| crystal | space group | case | theory | result |
|---|---|---|---|---|
| MgGe2Se2 | P-3m1 | - | r2SCAN+rVV10 | E_form -0.68 eV atom⁻¹ |
| TlAgMgCl6 | P312, No. 149 | - | optB86b-vdW | ρ_calc 4.11 g cm⁻³; ΔE vs. competing phases 9 meV per atom |
| tin diiodide | Pmma, No. 51 | - | r²SCAN | effective hole mass m_h* along the direction of largest mass 1.30 m₀; splitting between the top two valence bands at the VBM 0.17 eV; smallest splitting between the lowest and next conduction bands near the conduction band minimum 0.95 eV; closest approach in energy of the top valence band to the next lower band around the VBM 0.01 eV; mean in-plane m_e* (r²SCAN) 0.15 m₀ |
| CaYPd4Au2 | I4/mmm | - | PBEsol | volume per atom 17.1 Å³/atom |
| potassamide | P21/m, No. 11 | - | the Bethe-Salpeter equation (on r2SCAN's bands) | total oscillator strength of the lowest bright exciton 1.34 per nm³; singlet–triplet energy gap ΔE_ST 259.8 meV; E_b^BSE (lowest singlet exciton) 0.969 eV; E(first bright exciton) − E(S_1) 0.000 meV |
| BaWN3 | P1, No. 1 | - | PBEsol | volume per atom 15.2 Å³/atom |
| BaPtBi | P-6m2, No. 187 | wavelength: 633, thickness: 10 | PBEsol | mean absorption cross section per unit volume of a small sphere in water at wavelengths from 400 to 700 nm 19.8 μm² per μm³; mean absorption cross section per unit volume of a small sphere in water at wavelengths from 700 to 1350 nm 3.7 μm² per μm³; ⟨ε_2^inter⟩ (λ = 800–2500 nm) 13.8 |
| Pb2SnF6 | P2/c, No. 13 | - | HSE06 | theoretical VBM–CBM gap 4.28 eV |
| MoFeP2 | P63/mmc, No. 194 | - | r²SCAN | solar-weighted absorptance of a planar surface 51 %; negative of the ratio of the real to the imaginary part of the permittivity at 532 nm 0.00; reflectance R at λ = 532 nm 43 %; visible light transmission (VLT) at 10 nm film thickness 27 % |
| SrSiS2 | P21/m | - | r²SCAN | volume per atom 27.6 Å³/atom |
| caesium dichlorobromide | Pnma, No. 62 | - | r2SCAN+rVV10 | ρ_calc 3.48 g cm⁻³; ΔE vs. competing phases 10 meV per atom; cohesive energy per atom 2.55 eV atom⁻¹ |
| La2PtO2 | P-3m1 | temperature: 300 | Boltzmann equation in PET-MAD (on a structure that the potential relaxed and DFT didn't) | mean LTC at 300 K (phonon Boltzmann equation, machine-learned force field) 4.90 W/m-K; phonon thermal conductivity in the direction of highest conductivity at 300 K from Boltzmann transport calculations with an ML potential 5.00 W/m-K; lowest directional lattice thermal conductivity at 300 K from the Boltzmann transport equation with a machine-learning interatomic potential 4.80 W/m-K; κ_L anisotropy (max/min) at 300 K from the phonon BTE with an ML potential 1.06; mean phonon thermal conductivity κ_ph at 300 K for isotopically pure material (Boltzmann transport, machine-learned force field) 5.00 W/m-K; MLIP-BTE average phonon linewidth normalized by frequency at 300 K 1.9 % |
| cesium tetrahydroaluminate | I41/amd, No. 141 | - | r2SCAN+rVV10 | ρ_calc 2.48 g cm⁻³; ΔE vs. competing phases -10 meV per atom; cohesive energy per atom 2.62 eV atom⁻¹ |
| ZrSn2F8 | C2/m, No. 12 | - | r2SCAN+rVV10, at 0 K, by one route | P_sp 0.0 μC/cm² |
| ZrReTc | Imma, No. 74 | - | r²SCAN | ρ_calc 12.08 g cm⁻³; ΔE vs. competing phases 30 meV per atom; cohesive energy per atom 6.85 eV atom⁻¹; N(E_F) 1.07 per eV per atom |
| Rb3SnBiH2 | R3m | - | r2SCAN+rVV10 | ρ_calc 4.25 g cm⁻³; ΔE vs. competing phases 46 meV per atom; cohesive energy per atom 2.18 eV atom⁻¹ |